Calculations on P diffusing along the (10-13)[1-210] STGB of hcp Ru with DFT-PBEsol (remark: the same calculation in r2SCAN missed its lab check) yield an energy of the substitutional P above the most stable state of P there of 0.00 eV, an energy of the pair of substitutional P and a vacancy on Ru sites above the most stable state of P there of 1.66 eV and an energy of the P interstitial or interstitialcy above the most stable state of P there of 0.40 eV.